Formula	Space group	System	Theory	Remark	a_iso(⁶⁷Zn) [MHz]	b(⁶⁷Zn) (hyperfine convention A∥ = a + 2b) [MHz]
wurtzite ZnO	P63mc	Cu on Zn's site next to a vacancy of O, charge 0, spin 1/2, about Cs symmetry, nucleus: Zn with 3 O at 2.01 Å, 3.03 Å from the atom with the most spin, mean of 2 alike	r2SCAN on HSE06 geometries	this charge is never the stable one; the isotropic part lacks core polarization	-0.37	-0.07